Calculated properties

compound	space group	system	functional	remark	result
monoclinic gallium sesquisulfide	Cc, No. 9	-1.5% axial strain along [010] at fixed cross-section	DFT-PBEsol	-	strain energy Es 0.941 meV per atom; axial stress under uniaxial loading (tensile positive) -0.965 GPa
tetragonal PbTiO3	P4mm	+2.4% shear strain between [100] and [001]	PET-OMat-S (machine-learned potential)	doubtful: it relaxed to a cell whose proportions differ from the given one's by over 8%	strain energy Es 0.873 meV per atom; shear stress τ 0.829 GPa
ScPt2Zn	I4/mmm, No. 139	-2.25% axial strain along [100] at fixed cross-section	MACE-MPA-0 (machine-learned potential)	-	strain energy Es 5.775 meV per atom; axial stress under uniaxial loading (tensile positive) -5.263 GPa
InSiS3	P-31m	+1% biaxial strain in the (0001) plane	r2SCAN+D3(BJ)	-	strain energy Es 2.205 meV per atom; mean in-plane normal stress in the tension-positive convention 1.597 GPa
magnesium aluminum oxide spinel	-	uniaxial strain ε = +0.8% along [110]	rigid-ion Morse (force field)	-	strain energy Es 0.405 meV per atom; axial stress under uniaxial loading (tensile positive) 1.720 GPa
CdAs2 (cadmium diarsenide)	I4122, No. 98	uniaxial strain ε = -2.4% along [110]	DFT (r2SCAN)	-	strain energy Es 3.430 meV per atom; axial stress under uniaxial loading (tensile positive) -1.666 GPa
Sc3Se2S2	C2/m, No. 12	+3% (001) biaxial strain	MACE-MPA-0 (machine-learned potential)	-	strain energy Es 15.25 meV per atom; mean in-plane normal stress in the tension-positive convention 3.560 GPa
V2O5 (vanadium(V) oxide)	P-1, No. 2	uniaxial strain ε = +1% along [100]	rVV10	-	strain energy Es 0.119 meV per atom; axial stress under uniaxial loading (tensile positive) 0.281 GPa
Mg3ZnO4	Cmmm	+2% biaxial strain in the (001) plane, other dimensions held	rigid-ion Morse (force field)	-	strain energy Es 9.218 meV per atom; mean in-plane normal stress in the tension-positive convention 7.465 GPa
chalcopyrite zinc germanium arsenide	-	-3% axial strain along [100] at fixed cross-section	PBEsol+D3(BJ)	-	strain energy Es 7.130 meV per atom; axial stress under uniaxial loading (tensile positive) -3.484 GPa
MgHgZn2Se4	P-4m2, No. 115	-3% (001) biaxial strain	WC	-	strain energy Es 7.031 meV per atom; mean in-plane normal stress in the tension-positive convention -1.572 GPa
Ba2AuP	Fm-3m, No. 225	-1.5% (111) biaxial strain	DFT (r2SCAN)	-	strain energy Es 3.036 meV per atom; mean in-plane normal stress in the tension-positive convention -1.068 GPa
MgMoN2	P63/mmc, No. 194	+3% (10-10) biaxial strain	DFT (r2SCAN)	-	strain energy Es 29.88 meV per atom; mean in-plane normal stress in the tension-positive convention 15.65 GPa
Ba2InO3F	P4/nmm, No. 129	-2% (001) biaxial strain	DFT (r2SCAN)	-	strain energy Es 7.545 meV per atom; mean in-plane normal stress in the tension-positive convention -3.597 GPa
RbBrF6 (rubidium hexafluorobromate(V))	R-3m, No. 166	+3% (10-10) biaxial strain	DFT (r2SCAN)	-	strain energy Es 3.101 meV per atom; mean in-plane normal stress in the tension-positive convention 0.913 GPa
BiO2 (bismuth tetroxide)	C2/c, No. 15	-2.4% axial strain along [100] at fixed cross-section	vdW-DF3-opt2	-	strain energy Es 5.388 meV per atom; axial stress under uniaxial loading (tensile positive) -4.726 GPa